Computed values

Within r²SCAN+rVV10, KZr2Se3S (Cmcm) is found to have a shear modulus G of 20 GPa and a Young's modulus of 50 GPa. Within r²SCAN+rVV10, Cs2LiInBi2 (P-4m2) is found to have a shear modulus G of 10 GPa and a Young's modulus of 25 GPa. Within DFT-r2SCAN, L21 ScCo2Ge is found to have a shear modulus G of 88 GPa and a Young's modulus of 220 GPa. Within DFT-PBEsol, Ca2La3Ge3 (P63/mcm) is found to have a shear modulus G of 32 GPa and a Young's modulus of 78 GPa. Within DFT-PBEsol, La3SbTe3 (R3c) is found to have a shear modulus G of 34 GPa and a Young's modulus of 86 GPa. Within DFT-r2SCAN, AgTaO3 (R-3) is found to have a shear modulus G of 15.9 GPa and a Young's modulus of 45.4 GPa. Within r²SCAN+U, Ba2CuTeO6 (I4/mmm) is found to have a shear modulus G of 65 GPa and a Young's modulus of 166 GPa. Within DFT-r2SCAN, MgTa10O26 (Pc) is found to have a shear modulus G of 98 GPa and a Young's modulus of 255 GPa. Within DFT-r2SCAN, Pd9Zn3B (P21/c) is found to have a shear modulus G of 46 GPa and a Young's modulus of 125 GPa. Within DFT-r2SCAN, Ba2HfSnO6 (P4/mmm) is found to have a shear modulus G of 106 GPa and a Young's modulus of 261 GPa. AgSbS2 (silver antimony sulfide) (Pnma) was studied in r²SCAN+rVV10, where its shear modulus G equals 13 GPa and its Young's modulus equals 34 GPa. NbOsAs (F-43m) was studied in DFT-r2SCAN, where its shear modulus G equals 78 GPa and its Young's modulus equals 208 GPa. VO2F (P21/c) was studied in r²SCAN+rVV10, where its shear modulus G equals 28 GPa and its Young's modulus equals 57 GPa. Within r²SCAN+U, NiGe(OH)6 (R-3) is found to have a shear modulus G of 64 GPa and a Young's modulus of 158 GPa. Within r²SCAN+rVV10, BaAgC8 (P6mm) is found to have a shear modulus G of 59 GPa and a Young's modulus of 143 GPa. Within DFT-PBEsol, Ta6CN2 (P-31m) is found to have a shear modulus G of 144 GPa and a Young's modulus of 372 GPa.